DFT results

## TlGa15As16 (space group I-43m), (321) surface
r2SCAN meta-GGA results
remark: perhaps lowered by a distortion
γ_surf: 0.89 J/m^2

## LiNbO3-type MgTiO3 (space group R3c), (10-14) surface
r2SCAN meta-GGA results
γ_surf: 1.49 J/m^2

## NaNb₆Ge₆Sb₆ (space group I4/mmm, #139)
r2SCAN+rVV10 results
ΔH_f: -0.38 eV atom⁻¹

## CuNiVO₄ (space group Imma, #74)
r2SCAN+rVV10 results
average volume per atom: 10.1 Å³ per atom